Computed values

compound; symmetry; system; theory; remark; result
Al1 Ga4 P1 Sb4; #160; (11-20) surface, film 6.4 angstroms in thickness; r²SCAN; -; "avg. NN distance rNN 2.557 Å; vertical distance between the film's topmost and bottommost nuclei 4.888 Å; shortest nearest-neighbor distance 2.318 Å"
GaAl2B2P4N; Imm2; -; TM; doubtful: it includes the strain energy of another functional's geometry; formation enthalpy -0.28 eV/atom
Mg4In3Ga; P4/mmm; -; GGA-PBEsol; -; volume per atom 21.5 Å3/atom
Al9 Ga1 Mn3; #8; pair in the close arrangement; HISS; doubtful: it includes the strain energy of another functional's geometry; defect–defect interaction energy (negative if attractive) -0.180 eV
Ag1 Au2 Ca3 In3; #189; (10-10) surface, film 20.5 angstroms in thickness; WC; -; workfunction 2.61 eV
Pb1 Rb2 S4 Th1; #10; neutral Pb-on-Th antisite (Pb_Th), 32-atom host supercell, chemical potentials taken from the elemental phases; PET-OMat-S (machine-learned potential); -; E_form 6.17 eV
Rh1 Sn2; #225; -; r²SCAN+SOC; doubtful: it includes the strain energy of another functional's geometry; formation enthalpy -0.40 eV/atom
SrAu2Zn2; I4/mmm; (100) surface, 6.3 Å film; r²SCAN+D3(BJ); doubtful; electronic DOS in a window of about ±0.2 eV centered on the Fermi energy 0.365 states/eV per atom
In3 P1 Sb2; #8; (010) surface, film 20.1 angstroms in thickness; HSE12s; -; E_vac − E_CBM 4.05 eV
Al2 Co1 Ru2; #139; (001) surface, film 14.0 angstroms in thickness; GGA-PBEsol; -; "avg. NN distance rNN 2.506 Å; vertical distance between the film's topmost and bottommost nuclei 12.27 Å; shortest nearest-neighbor distance 2.468 Å"
Au4 Pt1 Y5; #123; (101) surface, film 13.9 angstroms in thickness; HSE12s; -; workfunction 3.38 eV
B2 Cu2 Hg3 Se8 Zn1; #5; -; HSE; doubtful: it includes the strain energy of another functional's geometry; CuHg2BSe4–CuZn2BSe4 mixing energy (I-4 endmembers as reference) -2.455 meV atom⁻¹
O1 Pb1; #19; (100) surface, film 7.9 angstroms in thickness; HISS; -; VBM depth below vacuum 5.46 eV
Ge1 Li1 Pr1; #189; -; r²SCAN; -; volume per atom 22.7 Å3/atom
Al5 Fe1; #51; (001) surface, film 13.9 angstroms in thickness; GGA-PBEsol; -; electronic DOS in a window of about ±0.2 eV centered on the Fermi energy 0.578 states/eV per atom
ScPtSn; P63mc; (11-20) surface, 9.0 Å film; r²SCAN+SOC; -; workfunction 4.37 eV